Computed values

Compound  System  Functional  Remark  Structural relaxation energy of the q = +4 state from the atomic positions of the q = +3 state [eV]  Huang–Rhys factor in charge state +4, starting from the geometry of charge state +3  Energy of the effective phonon mode at charge +4, 1D configuration coordinate for the +4/+3 transition [meV]  Structural relaxation energy of the q = +3 state from the atomic positions of the q = +4 state [eV]  Huang–Rhys factor in charge state +3, starting from the geometry of charge state +4  Energy of the effective phonon mode at charge +3, 1D configuration coordinate for the +4/+3 transition [meV]
monoclinic hafnium oxide  point defect C<sub>O</sub>, on the O site with 3 Hf neighbours at a mean 2.08 Å, net spin 0 μB at charge +4 and 1 μB at charge +3, in a metastable form at charge +4  DD-r2SCAN  it has rearranged away from the named sites; such values missed their lab check  1.43  38  33  1.42  38  33